DFT results

When the Y_Zr-V_O associate in ordered Hf₀.₅Zr₀.₅O₂ [Pc] (on the O site with 1 Hf + 2 Zr neighbours at a mean 2.11 Å, net spin 1 μB at charge +2 and 0 μB at charge +1) is calculated with HSE06 hybrid DFT (remark: the host also self-traps holes; such energies were too low in their lab check), the vertical photoionization energy (hole release from charge +2) is 1.92 eV.